Computed values

Formula, System, Method, Remark, Result
clean (110) facet of W, "reaction C6H13S* → C6H13* + S* at a full inhibitor layer of hexanethiol (bound by HexSH → C6H13S* + ½ H2; 6.1 per nm²), 1.48 nm² supercell", r2SCAN+rVV10, the reference surface relaxed to a lower form, S–C separation at the saddle point for the bond that breaks 2.49 Å; TS imaginary frequency (lower bound) 133 cm-1; zero-point energy correction to the activation energy -0.06 eV
bare Mo(110), "reaction C2H5S* → C2H5* + S* at a full inhibitor layer of ethanethiol (bound by EtSH → C2H5S* + ½ H2; 5.9 per nm²), 1.54 nm² cell", r2SCAN+rVV10, -, S–C separation at the saddle point for the bond that breaks 2.30 Å; TS imaginary frequency (lower bound) 296 cm-1